Computed values

rev-vdW-DF2 predicts that the reaction PH2* → PH* + H* on Al-terminated RuAl(100) (remark: the saddle has no imaginary mode on a rigid slab) has a d(P–H) at the transition state for the bond being cleaved of 3.35 Å, a q_Bader(ads) at the TS of -2.06 e and an E_ZPE(TS) − E_ZPE(IS) of -0.12 eV.